Simulation summary

At the r2SCAN+rVV10 level, an F atom (bonded to 2 In of the surface) of reacted SiF4 (split into F3Si (on O) and F (on In)) on In₂O₃(111) (bixbyite, clean surface) (at a coverage of 0.56/nm²) (remark: other products may be lower) shows a shortest F(adsorbate)–In(surface) bond length of 2.21 angstrom, a longest F–In(surf) bond length of 2.32 angstrom and a height above the topmost non-hydrogen atom of the adsorbate-free surface of 0.3 angstrom.